Crystal; Symmetry; Functional; Result
Sc3TiC2; R-3m, #166; r2SCAN; "maximum magnetic moment on an individual atom 0.45 μB; magnetization 0.00 T; spin polarization ratio at the Fermi energy (absolute value) 0.00 %; energy gain of the FM state over the most stable alternative spin configuration -31 meV per magnetic atom"
Ni11Mn3O16; C2/m; r2SCAN+U; "maximum magnetic moment on an individual atom 4.17 μB; magnetization 0.12 T; energy gain of the FM state over the most stable alternative spin configuration -90 meV per magnetic atom"
KGdCu2O4; P4/mmm, #123; r2SCAN+U+rVV10; "maximum magnetic moment on an individual atom 6.88 μB; magnetization 0.00 T; energy gain of the FM state over the most stable alternative spin configuration -102 meV per magnetic atom"
Mn5AlB4; Pmmm, #47; r2SCAN; "maximum magnetic moment on an individual atom 3.13 μB; magnetization 0.00 T; spin polarization ratio at the Fermi energy (absolute value) 0.00 %; energy gain of the FM state over the most stable alternative spin configuration -87 meV per magnetic atom"